DFT results

Within r2SCAN, Au4In7La3 (C2/m, no. 12) is found to have an electrons per atom (filled shells, La 5d) of 2.2, a band centre from the Fermi level (filled shells, La 5d) of -2.29 eV, an electrons per atom (filled shells, La 4f) of 0.2, a band centre from the Fermi level (filled shells, La 4f) of -1.69 eV, an electrons per atom (filled shells, Au 5d) of 9.5 and a band centre from the Fermi level (filled shells, Au 5d) of -4.99 eV.

Hf3NPd2 (Cmmm, no. 65) was studied in r2SCAN, where its electrons per atom (filled shells, Hf 5d) equals 2.7, its band centre from the Fermi level (filled shells, Hf 5d) equals -2.73 eV, its electrons per atom (filled shells, Pd 4d) equals 9.2, its band centre from the Fermi level (filled shells, Pd 4d) equals -3.71 eV, its electrons per atom (filled shells, N 2p) equals 4.1 and its band centre from the Fermi level (filled shells, N 2p) equals -5.27 eV.

GePt2 (Pnma, no. 62) was studied in r2SCAN, where its electrons per atom (filled shells, Pt 5d) equals 9.0, its band centre from the Fermi level (filled shells, Pt 5d) equals -3.53 eV, its electrons per atom (filled shells, Ge 4s) equals 1.4, its band centre from the Fermi level (filled shells, Ge 4s) equals -9.94 eV, its electrons per atom (filled shells, Ge 4p) equals 2.8 and its band centre from the Fermi level (filled shells, Ge 4p) equals -5.01 eV.

Within r²SCAN+rVV10, C10H6N6O3 (P-1, no. 2) is found to have an electrons per atom (filled shells, C 2p) of 2.6, a band centre from the valence band top (filled shells, C 2p) of -4.96 eV, an electrons per atom (filled shells, H 1s) of 0.7, a band centre from the valence band top (filled shells, H 1s) of -6.10 eV, an electrons per atom (filled shells, O 2p) of 4.4 and a band centre from the valence band top (filled shells, O 2p) of -3.40 eV.

Within r2SCAN, C3Ga3Ti2V4 (C2/c, no. 15) is found to have an electrons per atom (filled shells, Ti 3d) of 2.9, a band centre from the Fermi level (filled shells, Ti 3d) of -2.63 eV, an electrons per atom (filled shells, V 3d) of 3.9, a band centre from the Fermi level (filled shells, V 3d) of -2.63 eV, an electrons per atom (filled shells, Ga 4s) of 1.2 and a band centre from the Fermi level (filled shells, Ga 4s) of -6.53 eV.

Ge2Rh3Sr (P6/mmm, no. 191) was studied in r2SCAN, where its electrons per atom (filled shells, Rh 4d) equals 8.5, its band centre from the Fermi level (filled shells, Rh 4d) equals -2.49 eV, its electrons per atom (filled shells, Ge 4s) equals 1.4, its band centre from the Fermi level (filled shells, Ge 4s) equals -9.47 eV, its electrons per atom (filled shells, Ge 4p) equals 2.8 and its band centre from the Fermi level (filled shells, Ge 4p) equals -3.82 eV.

Within r2SCAN, AgLa3Y4 (P4/mmm, no. 123) is found to have an electrons per atom (filled shells, La 5d) of 2.5, a band centre from the Fermi level (filled shells, La 5d) of -0.97 eV, an electrons per atom (filled shells, La 4f) of 0.1, a band centre from the Fermi level (filled shells, La 4f) of -0.59 eV, an electrons per atom (filled shells, Y 4d) of 1.9 and a band centre from the Fermi level (filled shells, Y 4d) of -1.02 eV.

Ag2GaAl4 (R-3m) was studied in r2SCAN, where its electrons per atom (filled shells, Ag 4d) equals 9.8, its band centre from the Fermi level (filled shells, Ag 4d) equals -5.90 eV, its electrons per atom (filled shells, Ga 4s) equals 1.1, its band centre from the Fermi level (filled shells, Ga 4s) equals -5.86 eV, its electrons per atom (filled shells, Ga 4p) equals 2.0 and its band centre from the Fermi level (filled shells, Ga 4p) equals -4.61 eV.

Within r2SCAN, Au2PdAl (Fmmm) is found to have an electrons per atom (filled shells, Au 5d) of 9.7, a band centre from the Fermi level (filled shells, Au 5d) of -5.03 eV, an electrons per atom (filled shells, Pd 4d) of 9.4, a band centre from the Fermi level (filled shells, Pd 4d) of -3.15 eV, an electrons per atom (filled shells, Al 3p) of 2.3 and a band centre from the Fermi level (filled shells, Al 3p) of -4.49 eV.

C15H18Br3ClO3 (C2, no. 5) was studied in r²SCAN+rVV10, where its electrons per atom (filled shells, Br 4p) equals 5.1, its band centre from the valence band top (filled shells, Br 4p) equals -1.78 eV, its electrons per atom (filled shells, Cl 3p) equals 5.1 and its band centre from the valence band top (filled shells, Cl 3p) equals -2.53 eV.

Pt7Rh (Fm-3m, no. 225) was studied in r2SCAN, where its electrons per atom (filled shells, Rh 4d) equals 8.2, its band centre from the Fermi level (filled shells, Rh 4d) equals -2.54 eV, its electrons per atom (filled shells, Pt 5d) equals 8.9 and its band centre from the Fermi level (filled shells, Pt 5d) equals -3.52 eV.

Within r²SCAN+U, BiNi2ScO6 (R3) is found to have an electrons per atom (filled shells, Sc 3d) of 1.1, a band centre from the valence band top (filled shells, Sc 3d) of -3.10 eV, an electrons per atom (filled shells, O 2p) of 5.0 and a band centre from the valence band top (filled shells, O 2p) of -2.70 eV.

Within r2SCAN, BC4LiN4 (P-43m, no. 215) is found to have an electrons per atom (filled shells, B 2p) of 2.3, a band centre from the valence band top (filled shells, B 2p) of -4.37 eV, an electrons per atom (filled shells, C 2p) of 2.5, a band centre from the valence band top (filled shells, C 2p) of -1.61 eV, an electrons per atom (filled shells, N 2p) of 3.5 and a band centre from the valence band top (filled shells, N 2p) of -0.83 eV.

Within r²SCAN+rVV10, Ba3GaO (Pnma, no. 62) is found to have an electrons per atom (filled shells, Ba 5p) of 5.9, a band centre from the Fermi level (filled shells, Ba 5p) of -13.80 eV, an electrons per atom (filled shells, Ga 4s) of 1.6, a band centre from the Fermi level (filled shells, Ga 4s) of -5.22 eV, an electrons per atom (filled shells, Ga 4p) of 3.2 and a band centre from the Fermi level (filled shells, Ga 4p) of -0.55 eV.

Ca2N4PuZr (P2/m, no. 10) was studied in r2SCAN, where its electrons per atom (filled shells, Pu 6d) equals 1.7, its band centre from the valence band top (filled shells, Pu 6d) equals -3.18 eV, its electrons per atom (filled shells, Pu 5f) equals 4.9, its band centre from the valence band top (filled shells, Pu 5f) equals -1.13 eV, its electrons per atom (filled shells, Zr 4d) equals 2.1 and its band centre from the valence band top (filled shells, Zr 4d) equals -3.02 eV.

Cs4Sn3SrTe9 (R3, no. 146) was studied in r²SCAN+rVV10, where its electrons per atom (filled shells, Cs 5p) equals 6.0, its band centre from the valence band top (filled shells, Cs 5p) equals -8.35 eV, its electrons per atom (filled shells, Sn 5s) equals 1.4, its band centre from the valence band top (filled shells, Sn 5s) equals -7.58 eV, its electrons per atom (filled shells, Sn 5p) equals 2.3 and its electrons per atom (filled shells, Te 5s) equals 1.8.

Within r2SCAN, Cu10ScZr (Pmmm, no. 47) is found to have an electrons per atom (filled shells, Sc 3d) of 1.8, a band centre from the Fermi level (filled shells, Sc 3d) of -2.37 eV, an electrons per atom (filled shells, Zr 4d) of 3.2, a band centre from the Fermi level (filled shells, Zr 4d) of -2.41 eV, an electrons per atom (filled shells, Cu 3d) of 9.7 and a band centre from the Fermi level (filled shells, Cu 3d) of -3.29 eV.

Within r2SCAN, Ag4Ba2SnZn3 (P-4m2, no. 115) is found to have an electrons per atom (filled shells, Ba 5p) of 6.0, a band centre from the Fermi level (filled shells, Ba 5p) of -13.85 eV, an electrons per atom (filled shells, Ag 4d) of 9.9, a band centre from the Fermi level (filled shells, Ag 4d) of -5.07 eV, an electrons per atom (filled shells, Zn 3d) of 10 and a band centre from the Fermi level (filled shells, Zn 3d) of -7.46 eV.

Within r2SCAN, Hf4MnSb2Zr (I4/mcm, no. 140) is found to have an electrons per atom (filled shells, Hf 5d) of 3.1, a band centre from the Fermi level (filled shells, Hf 5d) of -2.01 eV, an electrons per atom (filled shells, Zr 4d) of 3.4, a band centre from the Fermi level (filled shells, Zr 4d) of -1.83 eV, an electrons per atom (filled shells, Mn 3d) of 5.7 and a band centre from the Fermi level (filled shells, Mn 3d) of -2.32 eV.

Within r²SCAN+rVV10, BrSrTeTl (R3m, no. 160) is found to have an electrons per atom (filled shells, Tl 6s) of 1.9, a band centre from the valence band top (filled shells, Tl 6s) of -4.46 eV, an electrons per atom (filled shells, Tl 6p) of 1.1, an electrons per atom (filled shells, Te 5s) of 1.8, a band centre from the valence band top (filled shells, Te 5s) of -9.90 eV and an electrons per atom (filled shells, Te 5p) of 4.9.

Li4Sc3NpSe8 (R-3m) was studied in r2SCAN, where its electrons per atom (filled shells, Sc 3d) equals 1.6, its electrons per atom (filled shells, Np 6d) equals 2.1, its electrons per atom (filled shells, Np 5f) equals 4.2, its band centre from the valence band top (filled shells, Np 5f) equals -0.59 eV, its electrons per atom (filled shells, Se 4p) equals 4.9 and its band centre from the valence band top (filled shells, Se 4p) equals -3.10 eV.

As3AuTe4 (I4/mmm, no. 139) was studied in r²SCAN+rVV10, where its electrons per atom (filled shells, Te 5s) equals 1.9, its band centre from the Fermi level (filled shells, Te 5s) equals -11.78 eV, its electrons per atom (filled shells, Te 5p) equals 4.0 and its band centre from the Fermi level (filled shells, Te 5p) equals -3.77 eV.

SrP5 (P21) was studied in r2SCAN, where its electrons per atom (filled shells, P 3p) equals 3.6 and its band centre from the valence band top (filled shells, P 3p) equals -3.58 eV.

Within r²SCAN+rVV10, C16H11FO4 (P-1) is found to have an electrons per atom (filled shells, F 2p) of 5.3 and a band centre from the valence band top (filled shells, F 2p) of -6.37 eV.